Computed values

| compound | case | functional | remark | result |
|---|---|---|---|---|
| conversion of surface-bound MoCl5 and AlH2 into surface-bound MoCl4 and AlH2Cl on Mo(110) | - | harmonic transition-state theory on optB88-vdW//rev-vdW-DF2 | the same calculation in rev-vdW-DF2 missed its lab check on barriers; only an estimate, as no saddle converged | log10 of the forward rate constant in s⁻¹ (200 °C, per site at unit coverages) 9.6; log10 of the forward rate constant in s⁻¹ (300 °C, per site at unit coverages) 10.1; log10 of the forward rate constant in s⁻¹ (400 °C, per site at unit coverages) 10.5; log10 of the backward rate constant in s⁻¹ (300 °C, per site at unit coverages) -0.4 |
| H2O2* dissociation to 2 OH* on Ir(111) | - | harmonic transition-state theory on r2SCAN+rVV10//rev-vdW-DF2 | the same calculation in rev-vdW-DF2 missed its lab check on barriers | log10 of the forward rate constant in s⁻¹ (200 °C) 11.8; log10 of the forward rate constant in s⁻¹ (300 °C) 12.0; log10 of the forward rate constant in s⁻¹ (400 °C) 12.1; log10 of the backward rate constant in s⁻¹ (300 °C, per site at unit coverages) -9.5; log10 of the reaction probability per collision from the gas (300 °C) 0.0 |
| elementary step H2O* + * → OH* + H* on Ru(10-15) | - | harmonic transition-state theory on rev-vdW-DF2 | this method missed its lab check on barriers | log10 of the forward rate constant in s⁻¹ (200 °C) 8.8; log10 of the forward rate constant in s⁻¹ (300 °C) 9.4; log10 of the forward rate constant in s⁻¹ (400 °C) 9.8; log10 of the backward rate constant in s⁻¹ (300 °C, per site at unit coverages) 2.0; log10 of the reaction probability per collision from the gas (300 °C) 0.0 |
| elementary step CH3CCHC* + * → CH2CCHC* + H* on Rh(111) | - | harmonic transition-state theory on rev-vdW-DF2 | this method missed its lab check on barriers | log10 of the forward rate constant in s⁻¹ (200 °C) 9.1; log10 of the forward rate constant in s⁻¹ (300 °C) 9.7; log10 of the forward rate constant in s⁻¹ (400 °C) 10.1; log10 of the backward rate constant in s⁻¹ (300 °C, per site at unit coverages) 7.5 |
| conversion of adsorbed CH3NC(CH3)NCH and adsorbed oxygen into adsorbed CH3NC(CH3)NC and adsorbed OH on Cu(111) | - | harmonic transition-state theory on rev-vdW-DF2 | this method missed its lab check on barriers | log10 of the forward rate constant in s⁻¹ (200 °C, per site at unit coverages) 5.4; log10 of the forward rate constant in s⁻¹ (300 °C, per site at unit coverages) 6.8; log10 of the forward rate constant in s⁻¹ (400 °C, per site at unit coverages) 7.7; log10 of the backward rate constant in s⁻¹ (300 °C, per site at unit coverages) 2.4 |
| the reaction AlH2(N(CH3)3)* → AlH2* + N(CH3)3* on Al-terminated Al3Ta(110) | - | harmonic transition-state theory on RPBE//rev-vdW-DF2 | - | log10 of the forward rate constant in s⁻¹ (200 °C) 7.5; log10 of the forward rate constant in s⁻¹ (300 °C) 8.5; log10 of the forward rate constant in s⁻¹ (400 °C) 9.2; log10 of the backward rate constant in s⁻¹ (300 °C, per site at unit coverages) 9.3 |
| reaction CN* → C* + N* on Al-terminated γ-TiAl(110) | - | harmonic transition-state theory on RPBE//rev-vdW-DF2 | - | log10 of the forward rate constant in s⁻¹ (200 °C) 4.6; log10 of the forward rate constant in s⁻¹ (300 °C) 6.0; log10 of the forward rate constant in s⁻¹ (400 °C) 7.1; log10 of the backward rate constant in s⁻¹ (300 °C, per site at unit coverages) -4.5 |
| splitting of CHNH* into CH* + NH* on the mixed cobalt/silicon-terminated CoSi(100) surface | - | harmonic transition-state theory on r2SCAN+rVV10//rev-vdW-DF2 | the same calculation in rev-vdW-DF2 missed its lab check on barriers; the energy of spin polarization is rev-vdW-DF2's; the slab's lower magnetic state isn't used | log10 of the forward rate constant in s⁻¹ (200 °C) 0.2; log10 of the forward rate constant in s⁻¹ (300 °C) 2.4; log10 of the forward rate constant in s⁻¹ (400 °C) 4.0; log10 of the backward rate constant in s⁻¹ (300 °C, per site at unit coverages) 1.0 |
| OH* → H* + O* on Si-terminated tetragonal MoSi2(112) | - | harmonic transition-state theory on r2SCAN+rVV10//rev-vdW-DF2 | the same calculation in rev-vdW-DF2 missed its lab check on barriers; the surface itself rearranges | log10 of the forward rate constant in s⁻¹ (200 °C) -3.5; log10 of the forward rate constant in s⁻¹ (300 °C) -0.7; log10 of the forward rate constant in s⁻¹ (400 °C) 1.2; log10 of the backward rate constant in s⁻¹ (300 °C, per site at unit coverages) -1.1 |
| reaction Cu(P(CH3)3)(acac)* + H* → Cu(P(CH3)3)* + Hacac* on Al-terminated θ-CuAl2(001) | Hacac: acetylacetone (enol), acac: acetylacetonate | harmonic transition-state theory on optB88-vdW//rev-vdW-DF2 | the same calculation in rev-vdW-DF2 missed its lab check on barriers; a bond is so stretched that an adsorbate may be little more than its pieces; the barrier may be far too high, as the path may not begin at the reactant's lowest pose; probably too high; only an estimate, as no saddle converged | log10 of the forward rate constant in s⁻¹ (200 °C, per site at unit coverages) -5.4; log10 of the forward rate constant in s⁻¹ (300 °C, per site at unit coverages) -1.8; log10 of the forward rate constant in s⁻¹ (400 °C, per site at unit coverages) 0.8 |
| iodine loss from adsorbed SiIN(CH3)2 (SiIN(CH3)2* → SiN(CH3)2* + I*) on the Si/Ti-terminated C54-TiSi2(131) slab with bulk axes a < b < c | - | harmonic transition-state theory on rev-vdW-DF2 | this method missed its lab check on barriers; a bond is so stretched that an adsorbate may be little more than its pieces; the barrier may be far too high, as the path may not begin at the reactant's lowest pose; the path may not begin at the reactant's pose; the saddle is mainly another motion than the bond's breaking | log10 of the forward rate constant in s⁻¹ (200 °C) -0.4; log10 of the forward rate constant in s⁻¹ (300 °C) 1.9; log10 of the forward rate constant in s⁻¹ (400 °C) 3.4 |
| *Si3H8 → *SiH3SiH2SiH2 + *H on NiSi2(111) (Si-terminated) | - | harmonic transition-state theory on optB88-vdW//rev-vdW-DF2 | the same calculation in rev-vdW-DF2 missed its lab check on barriers | log10 of the forward rate constant in s⁻¹ (200 °C) 4.0; log10 of the forward rate constant in s⁻¹ (300 °C) 5.4; log10 of the forward rate constant in s⁻¹ (400 °C) 6.4; log10 of the backward rate constant in s⁻¹ (300 °C, per site at unit coverages) 0.0; log10 of the reaction probability per collision from the gas (300 °C) -5.9 |